formula & symmetry & system & functional & remark & formation energy [eV/atom] & experimental value \\
\hline
In6TeSSe4 & Cm & sheet, 1 layer & SevenNet-l3i5+D3(BJ) (machine-learned potential) & - & -0.41 & - \\
ordered In$_{0.5}$Ga$_{0.5}$P$_{0.5}$Sb$_{0.5}$ & R3m, no. 160 & - & PET-OMAD-S (machine-learned potential) & - & -0.06 & - \\
Sn2Ge2SeS2Te & Pm & - & rSCAN & doubtful: it includes the strain energy of another functional's geometry & -0.25 & - \\
Na4SeSO8 & F222 & - & DFT-LDA & - & -1.76 & - \\
α-Si$_3$N$_4$ & - & - & DFT-LDA & - & -1.44 & formation enthalpy -828.9 kJ/mol (α) \\
YScAl$_2$N$_4$ & Pmmm, no. 47 & - & PET-OMAD-S (machine-learned potential) & - & -1.35 & - \\
MoSSe & P$\bar{3}$m1, no. 164 & - & PET-MAD-S 1.6+D3(BJ) (machine-learned potential) & - & -0.90 & - \\
ScNbGa$_2$Sb$_2$ & Amm2, no. 38 & - & DFT (PBEsol) & - & -0.37 & - \\